## InGa₂Al₂Sb₅ (#119)
r2SCAN+D3(BJ)-ATM+SOC results
effective mass of electrons: 0.06 m0

## B₃AlP₃Sb (#8)
HLE16 results
effective mass of electrons: 0.40 m0

## CaThI₂Br₄ (#5)
r2SCAN+D3(BJ) results
effective mass of electrons: 1.47 m0

## CdPb₂SeTe₂ (#119)
PBEsol results
remark: doubtful
effective mass of electrons: 0.49 m0

## MgCd2HgS4 (I-42m)
rev-vdW-DF2 results
effective mass of electrons: 0.14 m0

## Mg₂Pb₂SeTe₃ (#115)
PBEsol results
effective mass of electrons: 0.63 m0

## CdHgZn₃Te₅ (#44)
PBEsol results
effective mass of electrons: 0.05 m0

## BeInAlSe₃S (#1)
mBEEF results
effective mass of electrons: 0.24 m0

## Sr₂Sn (#225)
SCAN results
effective mass of electrons: 0.52 m0

## K₂Li₂ThS₄ (#12)
optB86b-vdW results
remark: doubtful
effective mass of electrons: 0.95 m0

## InGa₃BP₅ (#160)
r2SCAN results
effective mass of electrons: 0.20 m0

## MgCd₂ZnO₄ (#8)
PBEsol results
effective mass of electrons: 0.11 m0

## Zn₅In₂S₈ (#119)
r2SCAN results
effective mass of electrons: 0.20 m0

## Cu₂TeBr₆ (#148)
LDA results
effective mass of electrons: 0.56 m0

## MgPSe2Br (C2/m)
r2SCAN results
remark: doubtful
effective mass of electrons: 0.36 m0

## Zn₄Mg₂Se₄TeS (#8)
HSE06 results
effective mass of electrons: 0.17 m0